Calculated properties

At the HSE06 hybrid DFT level, the Ir interstitial (Irᵢ) in monoclinic hafnium oxide (net spin 2 μB at charge +5 and 1 μB at charge +4) (remark: an unsure charge correction; such energies were too low in their lab check) shows a vertical emission energy for radiative electron capture at charge state +5 of 4.77 eV.